Computed values

TaVSe8 (space group P422, tetragonal) by TPSS (remark: doubtful: it includes the strain energy of another functional's geometry) -> formation energy from the elements -0.48 eV/atom
CsErS4 (space group P4/nbm, tetragonal) by r2SCAN (remark: not the ground state; doubtful: it includes the strain energy of another functional's geometry) -> formation energy from the elements -1.45 eV/atom
Al2B2N3P(010) (space group Cm, monoclinic), film 6.7 angstroms in thickness by r2SCAN (remark: doubtful: it includes the strain energy of another functional's geometry) -> surface formation energy 0.89 J/m^2
Ni (space group I4/mmm), Zn substituting for Ni, under +1.5% of biaxial strain in the (001) plane, 12.5% Zn by PBE -> electronic DOS in a window of about ±0.4 eV centered on the Fermi energy 1.325 states/eV per atom, spin polarization P close to the Fermi level -48.68 %, net spin magnetisation per cell 3.203 μB, largest local magnetic moment (spin contribution) 0.502 μB